Computed values

a free-standing (111) film of 5 cation layers cut from polar orthorhombic (Pca21) ZrO2, polar axis c, with 2 × (O replaced by NH) on each face per 46 Å² cell | r2SCAN+rVV10 (remark: not checked against measurements; sensitive to the arrangement of H) | vacuum level offset ΔE_vac (positive polar face minus negative polar face) -1.41 eV | change in ionization potential relative to the bare film (from the bulk VBM, averaged over both surfaces) -1.26 eV